DFT results

amorphous indium gallium oxide with an atomic In:Ga ratio of 1:1, O atom (bonded to 3 In and 1 Ga; 3.06 Å from the defect) at an O vacancy holding one H (charge +1; as H on metal; the missing O was bonded to 1 In and 2 Ga; nearest metals Ga at 1.6 Å, In at 2.2 Å, Ga at 2.8 Å, In at 3.4 Å and Ga at 3.6 Å)
functional: HSE06 on r2SCAN geometries
remark: such values missed their lab check; a learned potential made the glass; includes a lasting rearrangement of the glass
¹⁷O quadrupolar coupling constant C_Q: 2.11 MHz